Calculated properties

At the HSE06 level, Cu$_{2}$HgS$_{4}$Si (space group I$\bar{4}$2m, tetragonal) shows a calculated E$_{gap}$ of 1.56 eV.